r2SCAN+rVV10//rev-vdW-DF2 gives the reaction PFO* → PO* + F* on Ru(0001) (remark: not checked against measurements) a reaction energy (each species adsorbed separately) of 0.17 eV.